## CaSn3Te4 (space group Pm-3m)
SG4 results
remark: doubtful
energy of mixing from SnTe and CaTe in the Fm-3m structure: 15.30 meV/atom